First-principles data

Cd5ZnS5Se [P3m1], at 0.5 GPa / HSE06@PBE / computed smallest direct gap 1.560 eV
WMoS2Se2 [P3m1, no. 156], +3.6% shear deformation between [11-20] and [0001] / PBE+D3(BJ) / energy relative to the unstrained cell 1.615 meV/atom / shear stress 0.742 GPa
ScSb [Fm-3m, no. 225], lattice fixed to that of ScAs / r2SCAN meta-GGA / density of states within about 0.2 eV of the Fermi level 0.148 states/eV per atom
CoNiO2 [R-3m, no. 166] / DFT (PBE) / net moment 0.2 μB per atom
Nb2MoVO8 [Pm, no. 6] / DFT (PBEsol) / energy of formation -2.4 eV per atom
InGaAl2P4 [P-4m2] / GW (G0W0@PBE) / computed band gap 2.2 eV
Mg3Cd3SeTe5 [P3m1] / PET-MAD-S 1.6 (machine-learned potential) (remark: without LO-TO splitting) / top optical phonon 307 cm⁻¹
LiGaC [P6_3/mmc, no. 194] / MS2 / energy of formation 0.3 eV per atom